DFT results

r2SCAN+rVV10 predicts that La-substituted polar orthorhombic HfO2 with La on 6.25% of cation sites and 1.56% of the O sites vacant to compensate it ((111) film at +1% biaxial strain, one quasi-random Hf30La2O63 cell, single domain, axis 1 the long one and 3 along the polarization as counted from fluorite) (remark: not checked against measurements) has an elastic stiffness constant C11 of 333 GPa, an elastic stiffness constant C22 of 369 GPa, an elastic stiffness constant C33 of 371 GPa, an elastic stiffness constant C23 of 121 GPa, an elastic stiffness constant C13 of 97 GPa and an elastic stiffness constant C12 of 124 GPa. DFT (PBEsol) predicts that Pca2₁ ZrO2 with Ba on 3.12% and Ta on 6.25% of the cation sites (stress-free, one quasi-random Zr29Ta2BaO64 cell, single domain, axis 1 the long one and 3 along the polarization as counted from fluorite) (remark: not checked against measurements) has an elastic stiffness constant C11 of 336 GPa, an elastic stiffness constant C22 of 355 GPa, an elastic stiffness constant C33 of 334 GPa, an elastic stiffness constant C23 of 121 GPa, an elastic stiffness constant C13 of 102 GPa and an elastic stiffness constant C12 of 137 GPa. r2SCAN meta-GGA gives Zn-Ge co-doped wurtzite GaN with 8.33% Zn and 8.33% Ge on the cation sites (stress-free, one quasi-random Ga40Zn4Ge4N48 cell, single domain) (remark: not checked against measurements) an elastic stiffness constant C11 of 351 GPa, an elastic stiffness constant C12 of 130 GPa, an elastic stiffness constant C13 of 94 GPa, an elastic stiffness constant C33 of 383 GPa and an elastic stiffness constant C44 of 94 GPa. r2SCAN+rVV10 predicts that wurtzite-type BeO with zinc substituted on 4.17% of the cation sites (stress-free, one quasi-random Be46Zn2O48 cell, single domain) (remark: not checked against measurements) has an elastic stiffness constant C11 of 441 GPa, an elastic stiffness constant C12 of 130 GPa, an elastic stiffness constant C13 of 95 GPa, an elastic stiffness constant C33 of 480 GPa and an elastic stiffness constant C44 of 138 GPa. r2SCAN meta-GGA gives polar orthorhombic (Pca21) ZrO2 with Sc on 6.25% of the cation sites and compensating vacancies on 1.56% of the O sites ((111) film at 0% biaxial strain, one quasi-random Zr30Sc2O63 cell, single domain, axis 1 the long one and 3 along the polarization as counted from fluorite) (remark: not checked against measurements) an elastic stiffness constant C11 of 345 GPa, an elastic stiffness constant C22 of 378 GPa, an elastic stiffness constant C33 of 382 GPa, an elastic stiffness constant C23 of 127 GPa, an elastic stiffness constant C13 of 103 GPa and an elastic stiffness constant C12 of 136 GPa. DFT-LDA gives Ca-Si co-doped wurtzite AlN with 8.33% Ca and 8.33% Si on the cation sites ((0001) film at -2% biaxial strain, one quasi-random Al40Ca4Si4N48 cell, single domain) (remark: not checked against measurements) an elastic stiffness constant C11 of 377 GPa, an elastic stiffness constant C12 of 160 GPa, an elastic stiffness constant C13 of 120 GPa, an elastic stiffness constant C33 of 373 GPa and an elastic stiffness constant C44 of 89 GPa. r2SCAN+rVV10 predicts that Gd-substituted polar orthorhombic Hf0.5Zr0.5O2 with Gd on 6.25% of cation sites and 1.56% of the O sites vacant to compensate it ((001) film at +3% biaxial strain, one quasi-random Hf15Zr15Gd2O63 cell, single domain, axis 1 the long one and 3 along the polarization as counted from fluorite) (remark: not checked against measurements) has an elastic stiffness constant C11 of 140 GPa, an elastic stiffness constant C22 of 325 GPa, an elastic stiffness constant C33 of 319 GPa, an elastic stiffness constant C23 of 93 GPa, an elastic stiffness constant C13 of 40 GPa and an elastic stiffness constant C12 of 21 GPa. r2SCAN meta-GGA gives wurtzite-type AlN doped with calcium on 4.17% of the cation sites and oxygen on 4.17% of the anion sites (stress-free, one quasi-random Al46Ca2N46O2 cell, single domain) (remark: not checked against measurements) an elastic stiffness constant C11 of 378 GPa, an elastic stiffness constant C12 of 137 GPa, an elastic stiffness constant C13 of 108 GPa, an elastic stiffness constant C33 of 348 GPa and an elastic stiffness constant C44 of 114 GPa.